Calculated properties

ωB97M-V with measured sublimation enthalpies gives the reaction MoH2Cp2(g) + 9 O2(g) → Mo(s) + 8 CO2(g) + 2 CO(g) + 6 H2(g) (remark: this method missed its lab check) a ΔH_rxn(298 K) of -37.01 eV.
rev-vdW-DF2 gives OH adsorbed on Si-terminated PtSi(011) (axes b < a < c) precovered with 15.8 Si per nm² (1.58 nm² cell) (remark: the surface itself rearranges; the layer rearranges into a lower form than its reference; the search may have missed a lower arrangement of the layer) a smallest bond length between O of the adsorbate and Si of the surface of 1.66 Å and an intramolecular O–H bond length of the adsorbed species of 0.97 Å.
r2SCAN+rVV10 gives ferroelectric orthorhombic (Pca2_1) Hf0.5Zr0.5O2(001) sandwiched between short-circuited Si-terminated CoSi2(001) electrodes (8 cation planes thick, ordered alloy, fluorite-type CoSi2 strained to fit the film, abrupt single-domain model, polarization counted from cubic fluorite, with 1 O added for each outermost cation at its top interface, polarized away from the top interface) (remark: not checked against measurements; the electrode is strained by up to 5.1%) an out-of-plane polarization at the film center normalized to the bulk value of 102 %.
HSE06 on r2SCAN geometries gives an O atom (bonded to 2 Ga and 1 Zn; 3.87 Å from the defect) at an O vacancy with one H 3.5 Å away (charge -1; as H on metal; the missing O was bonded to 1 In and 2 Ga; the metals nearest to the vacant site are In at 1.5 Å, Ga at 1.7 Å, In at 2.6 Å, Ga at 2.9 Å and Ga at 3.2 Å) in amorphous In-Ga-Zn oxide (In:Ga:Zn = 1:2:1) (remark: such values missed their lab check; a learned potential made the glass; metals trap two of the electrons, and in HSE06 such forms are almost never as stable as charge +1) a C_Q (e²qQ/h) of ¹⁷O of 5.53 MHz.
transition-state theory on RPBE with r2SCAN+rVV10's prefactor gives a single Mn adatom on Al(100) (remark: the same calculation in r2SCAN+rVV10 missed its lab check on barriers; the prefactor is assumed, and may be tenfold off) a surface exchange rate per path for the adatom at 25 °C of 2.1e+10 s⁻¹, a surface exchange rate per path for the adatom at 100 °C of 6.6e+10 s⁻¹ and a surface exchange rate per path for the adatom at 250 °C of 2.4e+11 s⁻¹.
DD-PBE0 on HSE06 geometries gives Pt on Mg's site in MgO in Fm-3m (charge +1, spin 1/2, about D4h symmetry, nucleus: Pt with 6 O at 2.06 to 2.26 Å, part of the defect and with the most spin) (remark: transition-metal guests' couplings missed their lab check; much of the isotropic part may be the PAW potential's error; the orbital term is left out, and may be large) an isotropic hfcc for ¹⁹⁵Pt of -272 MHz.
DFT-r2SCAN gives an In atom (bonded to 5 O and 1 H; to 5 O without the defect; 1.85 Å from the defect) at interstitial H (charge -1; as H on metal; nearest metals In at 1.8 Å, In at 1.9 Å, Zn at 2.9 Å, Zn at 3.0 Å and Zn at 3.2 Å) in amorphous In-Zn oxide (In:Zn = 1:1) (remark: such values missed their lab check, which had only other elements; a learned potential made the glass; usually not the lowest form at this charge) a C_Q (e²qQ/h) of ¹¹⁵In of 202 MHz and a quadrupolar asymmetry parameter ηQ of 0.59.
rev-vdW-DF2 gives the band of the Si-O stretch of OH bonded to Si (mixed with the motion of the slab's own bonds; bend of OH bonded to Si; the lower in wavenumber of 2 such; 2 modes per cell) at the reacting site after the step Mg-O-H* + HfCl4 → Mg-O-HfCl3* + HCl (earlier: MgCp2 binds at O-H and loses Cp as CpH, then H2O replaces the grafted group's Cp with OH, releasing CpH) on (101)-oriented alpha-cristobalite SiO2 with 4.9 Q3 Si-OH surface sites per nm² (lateral cell size 1.6 nm²) (remark: not checked against measurements; the product may have lower forms) an IR band intensity per simulation cell (electric field along the surface normal) of 16 km/mol.
r2SCAN ΔSCF on r2SCAN+rVV10 geometries predicts that a C atom (in C9H24HfN3; bonded to 3 H and N; one of 3 alike) of the adsorbed product of the step Hf(NEtMe)4 → Hf(NEtMe)3* + NEtMe* on bare Si(100) p(2×2) surface with tilted dimers (adsorbate coverage of 0.85 per nm²) (remark: not checked against measurements; the product may have lower forms) has a core-level shift of C 1s, referenced to C bonded to 3 H and N in isolated Hf(NEtMe)4, mean of 4 such atoms of 0.19 eV, an initial-state part of the C 1s shift relative to C bonded to 3 H and N in gaseous Hf(NEtMe)4, a mean over 4 such atoms of 1.71 eV and a screening contribution to the C 1s CLS relative to gas-phase TEMAHf (C bonded to 3 H and N, averaged over 4 such atoms) of -1.52 eV.
DFT-HSE06 predicts that the H_i–Be_Ga complex in GaN (gallium nitride) (lowest-energy configuration for each charge state) (remark: not checked against measurements) has an algebraically smallest eigenvalue of Pij, the elastic dipole tensor, in the 0 charge state (positive if the crystal expands) of -5.8 eV, an intermediate eigenvalue of the elastic dipole tensor in charge state 0 (positive for lattice expansion) of -5.8 eV and a largest eigenvalue of the defect force-dipole tensor at charge 0 (positive when the defect expands the lattice) of 4.8 eV.
ωB97M-V//ωB97X-D3(BJ) predicts that the gas-phase dissociation NbCl4(OSiMe3)⁺ → NbCl4 + OSiMe3⁺ (rearranged) (remark: not checked against measurements) has a 0 K dissociation energy of 0.44 eV.
harmonic transition-state theory on RPBE//rev-vdW-DF2 predicts that the reaction C2H6* → 2 CH3* on Ir(100) (remark: only an estimate, as no saddle converged) has a log10 of the reverse rate coefficient in s⁻¹ per surface site at 300 °C, for unit coverages of the reacting species of 0.0 and a log10 of the probability of reaction per surface impingement from the gas at 300 °C of -18.9.